## Al4PAs3 [Amm2, No. 38], -0.8% biaxial strain in the (001) plane
PBE results
computed smallest direct gap: 1.456 eV

## HfTi2N3 [P-3m1], +0.8% biaxial strain in the (11-20) plane
PBEsol results
lattice constant a: 3.075 Å
lattice constant c: 7.475 Å
density: 8.637 g/cm³
mean distance to the nearest neighbour: 2.146 Å
shortest distance from Hf to its first shell of neighbours: 2.203 Å
longest distance from Hf to its first shell of neighbours: 2.213 Å